{"formula": "amorphous indium gallium oxide with an atomic In:Ga ratio of 2:1", "case": "O atom (of a hydroxyl; neighbours Ga at 1.89 Å (which has 4 O), In at 2.33 Å (6 O), In at 2.35 Å (6 O); H at 1.003 Å; 1.0 Å from the defect) at interstitial H (charge +1; as a hydroxyl; nearest metals Ga at 2.3 Å, In at 2.4 Å, Ga at 2.6 Å, In at 3.0 Å and In at 3.4 Å), 1 eV broadening, energy scale calibrated to ZnO's measured peak", "xc": "r2SCAN with half a core hole", "remark": "not checked against measurements; a learned potential made the glass", "O K-edge XANES peak height (absolute cross section, peak 1 of 3) [Mb]": 0.80, "absolute height of the 2nd of 3 peaks in the oxygen K-edge absorption spectrum [Mb]": 1.05, "maximum cross-section of the 3rd of 3 peaks in the O K-edge absorption spectrum [Mb]": 1.09}
{"formula": "amorphous gallium zinc oxide with an atomic Ga:Zn ratio of 5:1", "case": "O atom (neighbours Ga at 1.89 Å (which has 3 O), Ga at 1.98 Å (5 O), Ga at 2.06 Å (5 O); 3.02 Å from the defect) at an O vacancy (charge 0; the missing O was bonded to 3 Ga and 1 Zn; nearest metals Ga at 1.4 Å, Ga at 1.8 Å, Zn at 2.6 Å, Ga at 2.8 Å and Ga at 3.5 Å), 1 eV broadening, energy scale calibrated to ZnO's measured peak", "xc": "r2SCAN with half a core hole", "remark": "not checked against measurements; a learned potential made the glass; includes a lasting rearrangement of the glass", "O K-edge XANES peak height (absolute cross section, peak 1 of 3) [Mb]": 0.89, "absolute height of the 2nd of 3 peaks in the oxygen K-edge absorption spectrum [Mb]": 1.33, "maximum cross-section of the 3rd of 3 peaks in the O K-edge absorption spectrum [Mb]": 0.42}
{"formula": "a-In–Ga–Zn–O with cation ratio In:Ga:Zn = 3:2:1", "case": "O atom (neighbours Ga at 1.83 Å (which has 4 O), Zn at 2.00 Å (5 O), In at 2.38 Å (6 O), In at 2.38 Å (5 O); 2.33 Å from the defect) at an O vacancy (charge +2; the missing O was bonded to 1 In, 1 Ga and 2 Zn; nearest metals Ga at 2.3 Å, Zn at 2.3 Å, Zn at 2.5 Å, In at 2.6 Å and Zn at 3.1 Å), 1 eV broadening, energy scale calibrated to ZnO's measured peak", "xc": "r2SCAN with a full core hole", "remark": "not checked against measurements; a learned potential made the glass", "O K-edge XANES peak height (absolute cross section, peak 1 of 2) [Mb]": 1.22, "absolute height of the 2nd of 2 peaks in the oxygen K-edge absorption spectrum [Mb]": 0.40}
{"formula": "amorphous gallium zinc oxide with an atomic Ga:Zn ratio of 1:5", "case": "O atom (neighbours Ga at 1.92 Å (which has 4 O), Zn at 1.93 Å (4 O), Zn at 2.10 Å (4 O), Zn at 2.13 Å (4 O)), defect-free, quenched sample 5, 1 eV broadening, energy scale calibrated to ZnO's measured peak", "xc": "r2SCAN with half a core hole", "remark": "not checked against measurements; a learned potential made the glass", "O K-edge XANES peak height (absolute cross section, peak 1 of 2) [Mb]": 1.14, "absolute height of the 2nd of 2 peaks in the oxygen K-edge absorption spectrum [Mb]": 0.67}
{"formula": "a-In–Ga–Zn–O with cation ratio In:Ga:Zn = 2:1:2", "case": "O atom (neighbours Ga at 1.89 Å (which has 4 O), Zn at 1.97 Å (4 O), Zn at 2.01 Å (4 O), In at 2.25 Å (6 O); 3.89 Å from the defect) at an O vacancy (charge +2; the missing O was bonded to 1 In, 1 Ga and 1 Zn; nearest metals Zn at 2.7 Å, Zn at 2.7 Å, Ga at 2.8 Å, In at 3.1 Å and Ga at 3.6 Å), 1 eV broadening, energy scale calibrated to ZnO's measured peak", "xc": "r2SCAN with a full core hole", "remark": "not checked against measurements; a learned potential made the glass; includes a lasting rearrangement of the glass", "O K-edge XANES peak height (absolute cross section, peak 1 of 2) [Mb]": 1.02, "absolute height of the 2nd of 2 peaks in the oxygen K-edge absorption spectrum [Mb]": 0.90}
{"formula": "amorphous In-Ga-Zn oxide (In:Ga:Zn = 1:4:1)", "case": "O atom (of a hydroxyl; neighbours Ga at 1.91 Å (which has 5 O), In at 2.22 Å (5 O), Ga at 2.30 Å (5 O); H at 1.022 Å; 1.02 Å from the defect) at interstitial H (charge +1; as a hydroxyl; nearest metals Ga at 2.3 Å, In at 2.5 Å, In at 2.5 Å, Ga at 2.6 Å and Ga at 2.8 Å), 1 eV broadening, energy scale calibrated to ZnO's measured peak", "xc": "LAK with a full core hole on r2SCAN geometries", "remark": "not checked against measurements; a learned potential made the glass", "O K-edge XANES peak height (absolute cross section, peak 1 of 2) [Mb]": 0.77, "absolute height of the 2nd of 2 peaks in the oxygen K-edge absorption spectrum [Mb]": 1.86}
{"formula": "amorphous Ga-Zn oxide (Ga:Zn = 2:1)", "case": "O atom (neighbours Ga at 1.85 Å (which has 4 O), Ga at 1.86 Å (4 O), Ga at 1.93 Å (3 O); 3.13 Å from the defect) at an O vacancy (charge 0; the missing O was bonded to 3 Ga; nearest metals Ga at 1.4 Å, Ga at 1.6 Å, Ga at 2.3 Å, Ga at 3.4 Å and Zn at 3.4 Å), 1 eV broadening, energy scale calibrated to ZnO's measured peak", "xc": "LAK with a full core hole on r2SCAN geometries", "remark": "not checked against measurements; a learned potential made the glass", "O K-edge XANES peak height (absolute cross section, peak 1 of 3) [Mb]": 1.19, "absolute height of the 2nd of 3 peaks in the oxygen K-edge absorption spectrum [Mb]": 1.01, "maximum cross-section of the 3rd of 3 peaks in the O K-edge absorption spectrum [Mb]": 0.40}
{"formula": "a-In–Ga–Zn–O with cation ratio In:Ga:Zn = 1:2:1", "case": "O atom (neighbours Ga at 1.82 Å (which has 4 O), Ga at 1.86 Å (4 O), In at 2.18 Å (5 O)), defect-free, quenched sample 5, 1 eV broadening, energy scale calibrated to ZnO's measured peak", "xc": "r2SCAN with half a core hole", "remark": "not checked against measurements; a learned potential made the glass", "O K-edge XANES peak height (absolute cross section, peak 1 of 2) [Mb]": 1.38, "absolute height of the 2nd of 2 peaks in the oxygen K-edge absorption spectrum [Mb]": 0.58}
{"formula": "amorphous Ga-Zn oxide (Ga:Zn = 1:1)", "case": "O atom (neighbours Ga at 1.82 Å (which has 4 O), Zn at 1.89 Å (3 O), Ga at 1.89 Å (4 O); 2.89 Å from the defect) at an O vacancy (charge +2; the missing O was bonded to 2 Ga and 2 Zn; nearest metals Ga at 1.9 Å, Zn at 2.2 Å, Zn at 2.3 Å, Ga at 3.3 Å and Zn at 3.6 Å), 1 eV broadening, energy scale calibrated to ZnO's measured peak", "xc": "LAK with a full core hole on r2SCAN geometries", "remark": "not checked against measurements; a learned potential made the glass; includes a lasting rearrangement of the glass", "O K-edge XANES peak height (absolute cross section, peak 1 of 3) [Mb]": 0.73, "absolute height of the 2nd of 3 peaks in the oxygen K-edge absorption spectrum [Mb]": 0.97, "maximum cross-section of the 3rd of 3 peaks in the O K-edge absorption spectrum [Mb]": 1.02}
{"formula": "amorphous indium gallium oxide with an atomic In:Ga ratio of 1:5", "case": "O atom (neighbours Ga at 1.88 Å (which has 5 O), Ga at 1.91 Å (5 O), Ga at 1.95 Å (5 O)), defect-free, quenched sample 8, 1 eV broadening, energy scale calibrated to ZnO's measured peak", "xc": "r2SCAN with a full core hole", "remark": "not checked against measurements; a learned potential made the glass", "O K-edge XANES peak height (absolute cross section, peak 1 of 3) [Mb]": 0.98, "absolute height of the 2nd of 3 peaks in the oxygen K-edge absorption spectrum [Mb]": 0.87, "maximum cross-section of the 3rd of 3 peaks in the O K-edge absorption spectrum [Mb]": 0.82}
{"formula": "a-InGaZnO4 model prepared by cooling at 270 K/ps", "case": "O atom (neighbours Ga at 1.98 Å (which has 5 O), In at 2.07 Å (4 O), In at 2.08 Å (5 O); 3.18 Å from the defect) at an O vacancy (charge +2; the missing O was bonded to 2 In, 1 Ga and 1 Zn; nearest metals In at 2.3 Å, Zn at 2.5 Å, In at 3.0 Å, Ga at 3.3 Å and Ga at 3.4 Å), 1 eV broadening, energy scale calibrated to ZnO's measured peak", "xc": "r2SCAN with a full core hole", "remark": "not checked against measurements; a learned potential made the glass; includes a lasting rearrangement of the glass", "O K-edge XANES peak height (absolute cross section, peak 1 of 3) [Mb]": 1.03, "absolute height of the 2nd of 3 peaks in the oxygen K-edge absorption spectrum [Mb]": 0.67, "maximum cross-section of the 3rd of 3 peaks in the O K-edge absorption spectrum [Mb]": 0.38}
{"formula": "a-In–Ga–Zn–O with cation ratio In:Ga:Zn = 3:1:1", "case": "O atom (neighbours Ga at 1.90 Å (which has 5 O), In at 2.01 Å (4 O), In at 2.03 Å (5 O); 2.67 Å from the defect) at an O vacancy (charge 0; the missing O was bonded to 4 In; nearest metals In at 1.9 Å, In at 2.3 Å, In at 2.6 Å, In at 2.6 Å and In at 2.8 Å), 1 eV broadening, energy scale calibrated to ZnO's measured peak", "xc": "LAK with a full core hole on r2SCAN geometries", "remark": "not checked against measurements; a learned potential made the glass; it may ionize in a larger cell", "O K-edge XANES peak height (absolute cross section, peak 1 of 5) [Mb]": 0.57, "absolute height of the 2nd of 5 peaks in the oxygen K-edge absorption spectrum [Mb]": 0.60, "maximum cross-section of the 3rd of 5 peaks in the O K-edge absorption spectrum [Mb]": 0.68, "maximum cross-section of the 4th of 5 peaks in the O K-edge absorption spectrum [Mb]": 0.84, "maximum cross-section of the 5th of 5 peaks in the O K-edge absorption spectrum [Mb]": 0.38}
{"formula": "amorphous In-Ga-Zn oxide (In:Ga:Zn = 2:1:1)", "case": "O atom (of a hydroxyl; neighbours Zn at 2.08 Å (which has 4 O), In at 2.17 Å (6 O), Zn at 2.21 Å (6 O); H at 0.972 Å; 0.97 Å from the defect) at interstitial H (charge +1; as a hydroxyl; nearest metals Zn at 2.5 Å, In at 2.6 Å, Zn at 2.7 Å, Ga at 2.9 Å and Zn at 2.9 Å), 1 eV broadening, energy scale calibrated to ZnO's measured peak", "xc": "r2SCAN with a full core hole", "remark": "not checked against measurements; a learned potential made the glass; includes a lasting rearrangement of the glass", "σ_abs at the only O K-edge peak [Mb]": 1.49}
{"formula": "amorphous indium gallium oxide with an atomic In:Ga ratio of 1:1", "case": "O atom (neighbours Ga at 1.83 Å (which has 4 O), In at 2.08 Å (5 O), In at 2.22 Å (6 O)), defect-free, quenched sample 5, 1 eV broadening, energy scale calibrated to ZnO's measured peak", "xc": "LAK with a full core hole on r2SCAN geometries", "remark": "not checked against measurements; a learned potential made the glass", "O K-edge XANES peak height (absolute cross section, peak 1 of 4) [Mb]": 0.98, "absolute height of the 2nd of 4 peaks in the oxygen K-edge absorption spectrum [Mb]": 0.67, "maximum cross-section of the 3rd of 4 peaks in the O K-edge absorption spectrum [Mb]": 0.70, "maximum cross-section of the 4th of 4 peaks in the O K-edge absorption spectrum [Mb]": 0.57}
{"formula": "amorphous indium zinc oxide with an atomic In:Zn ratio of 2:1", "case": "O atom (neighbours Zn at 1.90 Å (which has 4 O), In at 2.10 Å (5 O), In at 2.15 Å (6 O)), defect-free, quenched sample 2, 1 eV broadening, energy scale calibrated to ZnO's measured peak", "xc": "r2SCAN with half a core hole", "remark": "not checked against measurements; a learned potential made the glass", "O K-edge XANES peak height (absolute cross section, peak 1 of 2) [Mb]": 1.10, "absolute height of the 2nd of 2 peaks in the oxygen K-edge absorption spectrum [Mb]": 1.00}
{"formula": "a-In–Ga–Zn–O with cation ratio In:Ga:Zn = 2:1:3", "case": "O atom (of a hydroxyl; neighbours Zn at 2.01 Å (which has 5 O), Zn at 2.01 Å (4 O), Zn at 2.02 Å (4 O); H at 0.971 Å; 0.97 Å from the defect) at interstitial H (charge +1; as a hydroxyl; nearest metals Zn at 2.2 Å, Zn at 2.4 Å, Zn at 2.4 Å, Zn at 2.5 Å and Zn at 3.2 Å), 1 eV broadening, energy scale calibrated to ZnO's measured peak", "xc": "r2SCAN with a full core hole", "remark": "not checked against measurements; a learned potential made the glass; includes a lasting rearrangement of the glass", "O K-edge XANES peak height (absolute cross section, peak 1 of 2) [Mb]": 0.98, "absolute height of the 2nd of 2 peaks in the oxygen K-edge absorption spectrum [Mb]": 1.27}
{"formula": "amorphous indium gallium oxide with an atomic In:Ga ratio of 3:1", "case": "mean spectrum of 64 random O atoms, defect-free, 1 eV broadening, energy scale calibrated to ZnO's measured peak", "xc": "LAK with a full core hole on r2SCAN geometries", "remark": "not checked against measurements; a learned potential made the glass", "O K-edge XANES peak height (absolute cross section, peak 1 of 2) [Mb]": 0.95, "absolute height of the 2nd of 2 peaks in the oxygen K-edge absorption spectrum [Mb]": 0.67}
{"formula": "amorphous indium zinc oxide with an atomic In:Zn ratio of 1:3", "case": "O atom (neighbours Zn at 1.89 Å (which has 3 O), Zn at 2.07 Å (4 O), In at 2.17 Å (6 O), In at 2.26 Å (5 O); 2.56 Å from the defect) at an O vacancy (charge +2; the missing O was bonded to 1 In and 3 Zn; nearest metals Zn at 2.2 Å, Zn at 2.2 Å, In at 2.6 Å, Zn at 2.6 Å and Zn at 3.5 Å), 1 eV broadening, energy scale calibrated to ZnO's measured peak", "xc": "r2SCAN with half a core hole", "remark": "not checked against measurements; a learned potential made the glass", "O K-edge XANES peak height (absolute cross section, peak 1 of 3) [Mb]": 1.14, "absolute height of the 2nd of 3 peaks in the oxygen K-edge absorption spectrum [Mb]": 1.02, "maximum cross-section of the 3rd of 3 peaks in the O K-edge absorption spectrum [Mb]": 0.55}
{"formula": "amorphous In-Zn oxide (In:Zn = 1:5)", "case": "mean spectrum of 48 random O atoms, defect-free, 1 eV broadening, energy scale calibrated to ZnO's measured peak", "xc": "r2SCAN with a full core hole", "remark": "not checked against measurements; a learned potential made the glass", "σ_abs at the only O K-edge peak [Mb]": 0.90}
{"formula": "amorphous In-Ga oxide (In:Ga = 1:2)", "case": "O atom (neighbours Ga at 1.85 Å (which has 4 O), In at 2.09 Å (6 O), In at 2.14 Å (5 O)), defect-free, quenched sample 1, 1 eV broadening, energy scale calibrated to ZnO's measured peak", "xc": "r2SCAN with a full core hole", "remark": "not checked against measurements; a learned potential made the glass", "O K-edge XANES peak height (absolute cross section, peak 1 of 3) [Mb]": 0.90, "absolute height of the 2nd of 3 peaks in the oxygen K-edge absorption spectrum [Mb]": 1.02, "maximum cross-section of the 3rd of 3 peaks in the O K-edge absorption spectrum [Mb]": 0.30}
{"formula": "amorphous In-Ga-Zn oxide (In:Ga:Zn = 1:1:2)", "case": "O atom (neighbours Ga at 1.85 Å (which has 4 O), Zn at 1.99 Å (3 O), Zn at 2.07 Å (3 O), Zn at 2.10 Å (4 O); 2.45 Å from the defect) at an O vacancy (charge 0; the missing O was bonded to 1 Ga and 3 Zn; nearest metals Ga at 1.4 Å, Zn at 1.7 Å, Zn at 1.7 Å, Zn at 2.3 Å and Zn at 3.3 Å), 1 eV broadening, energy scale calibrated to ZnO's measured peak", "xc": "LAK with a full core hole on r2SCAN geometries", "remark": "not checked against measurements; a learned potential made the glass", "σ_abs at the only O K-edge peak [Mb]": 1.03}
{"formula": "a-In–Ga–Zn–O with cation ratio In:Ga:Zn = 1:3:2", "case": "O atom (neighbours Ga at 1.93 Å (which has 3 O), Ga at 1.97 Å (4 O), Zn at 2.10 Å (5 O), In at 2.27 Å (5 O); 2.87 Å from the defect) at an O vacancy (charge 0; the missing O was bonded to 2 Ga and 1 Zn; nearest metals Ga at 1.5 Å, Ga at 1.5 Å, Zn at 2.0 Å, Ga at 2.9 Å and Zn at 3.5 Å), 1 eV broadening, energy scale calibrated to ZnO's measured peak", "xc": "LAK with a full core hole on r2SCAN geometries", "remark": "not checked against measurements; a learned potential made the glass", "O K-edge XANES peak height (absolute cross section, peak 1 of 3) [Mb]": 0.93, "absolute height of the 2nd of 3 peaks in the oxygen K-edge absorption spectrum [Mb]": 1.04, "maximum cross-section of the 3rd of 3 peaks in the O K-edge absorption spectrum [Mb]": 0.84}
{"formula": "amorphous In-Ga-Zn oxide (In:Ga:Zn = 2:3:1)", "case": "O atom (neighbours Ga at 1.85 Å (which has 4 O), Zn at 2.04 Å (5 O), In at 2.10 Å (5 O)), defect-free, quenched sample 2, rearranged to a lower form, 1 eV broadening, energy scale calibrated to ZnO's measured peak", "xc": "LAK with a full core hole on r2SCAN geometries", "remark": "not checked against measurements; a learned potential made the glass", "O K-edge XANES peak height (absolute cross section, peak 1 of 3) [Mb]": 0.85, "absolute height of the 2nd of 3 peaks in the oxygen K-edge absorption spectrum [Mb]": 0.72, "maximum cross-section of the 3rd of 3 peaks in the O K-edge absorption spectrum [Mb]": 0.40}
{"formula": "amorphous Ga2O3", "case": "O atom (of a hydroxyl; neighbours Ga at 1.91 Å (which has 4 O), Ga at 2.05 Å (6 O), Ga at 2.30 Å (6 O); H at 0.976 Å; 0.98 Å from the defect) at interstitial H (charge +1; as a hydroxyl; nearest metals Ga at 2.3 Å, Ga at 2.4 Å, Ga at 2.7 Å, Ga at 2.7 Å and Ga at 3.0 Å), 1 eV broadening, energy scale calibrated to ZnO's measured peak", "xc": "r2SCAN with a full core hole", "remark": "not checked against measurements; a learned potential made the glass", "O K-edge XANES peak height (absolute cross section, peak 1 of 2) [Mb]": 1.83, "absolute height of the 2nd of 2 peaks in the oxygen K-edge absorption spectrum [Mb]": 1.18}